Calculated properties

[DFT-r2SCAN] Hf2GeH (I4/mcm, tetragonal): volume = 14.8 Å³ per atom
[HSEsol] ZnIn2Se4 (I-4): calculated least direct gap = 1.89 eV, density = 5.46 g/cm³, energy above competing phases = -21 meV/atom; vs expt.: smallest direct gap = 1.82 eV (thiogallate, 300 K, optical), density = 5.36 g/cm³ (direct experimental density, not x-ray)
[r2SCAN+rVV10] MoBr2F (Pmmn, orthorhombic): density = 4.66 g/cm³, energy above competing phases = 70 meV/atom, cohesive energy = 3.77 eV/atom
[DFT-r2SCAN] Cs2AgP7 (P1, triclinic): density = 2.61 g/cm³, energy above competing phases = 61 meV/atom, cohesive energy = 3.13 eV/atom
[diffusion Monte Carlo on cohesion (with LDA's fixed nodes, against r2SCAN)] Nowotny–Juza lithium zinc nitride: correction by diffusion Monte Carlo to the cohesive energy = 0.00 eV per atom
[r2SCAN+U] NaLaNiWO6 (P2_1/m, monoclinic): formation energy = -2.52 eV per atom
[DFT-r2SCAN] MnPtBe2 (P4/mmm): density = 9.88 g/cm³, energy above competing phases = 138 meV/atom, cohesive energy = 4.56 eV/atom, states at Fermi level = 0.38 per eV per atom
[r2SCANh] LiHB2O4 (P1, triclinic): volume = 9.0 Å³ per atom